Calculated properties

Ag2PdBr6 in C2/m / HSEsol / energy above the lowest-energy combination of other phases 19 meV atom⁻¹
orthorhombic CoO6Pt3 in #65 / r²SCAN+U / ρ 10.99 g/cm3
tetragonal Br4In4SnTe in #87 / HSEsol / theoretical band gap Eg 1.3 eV
YNi2Si in P63/mmc / r²SCAN / ρ 6.18 g/cm3 / energy above the lowest-energy combination of other phases -4 meV atom⁻¹ / cohesive energy 5.24 eV atom⁻¹ / total DOS at the Fermi energy 0.59 per eV per atom